Simulation summary

formula & space group & functional & remark & highest zone-center phonon [cm-1] \\
\hline
BaMgBiH & P4/nmm & MACE-MPA-0 (machine-learned potential) & without LO-TO splitting & 731 \\
RbWCl$_6$ & R$\bar{3}$m & PBEsol & without LO-TO splitting & 380 \\